Simulation summary

According to r2SCAN, Ti3Pt2PdCu2Al (Amm2, orthorhombic) has a heat of formation of -0.7 eV per atom.
According to vdW-DF2, CoIr7 (Fm-3m, cubic) (remark: doubtful: it includes the strain energy of another functional's geometry) has a heat of formation of 0.2 eV per atom.
At the PBEsol level, RhNiCuAl3 (P4mm, tetragonal) shows a heat of formation of -0.7 eV per atom.
At the r2SCAN level, Li2ZnBrCl3 (Cm) shows a heat of formation of -1.7 eV per atom.
According to optB88-vdW, K2LuInO4 (P2/m, monoclinic) has a heat of formation of -2.6 eV per atom.
According to PBEsol, CaTl2GeSe4 (I-42m, tetragonal) has a heat of formation of -0.7 eV per atom.
At the r2SCAN level, BaAuGaSn2 (I4mm, tetragonal) shows a heat of formation of -0.6 eV per atom.
At the r2SCAN level, Li6Cl2IBr3 (P1) shows a heat of formation of -1.8 eV per atom.
At the r2SCAN level, PtSbTe (Pmn21) shows a heat of formation of -0.4 eV per atom.
At the r2SCAN level, BaCu2P2 (I4/mmm, tetragonal) shows a heat of formation of -0.6 eV per atom.
At the PBEsol level, Nb6IrNi (Pm-3, cubic) shows a heat of formation of -0.3 eV per atom.
At the r2SCAN level, Sc2AuCuGe2 (P3m1) shows a heat of formation of -0.7 eV per atom.
At the vdW-DF3-opt1 level, ScRhPdCu (Pmmm, orthorhombic) shows a heat of formation of -0.7 eV per atom.
According to MACE-MPA-0 (machine-learned potential), LaGaAl (C2/m, monoclinic) has a heat of formation of -0.6 eV per atom.
At the HSE06 level, Sr2AgGa (P4/mmm, tetragonal) (remark: doubtful: it includes the strain energy of another functional's geometry) shows a heat of formation of -0.3 eV per atom.
At the TM level, Sr2Ir (Fm-3m, cubic) shows a heat of formation of 0.1 eV per atom.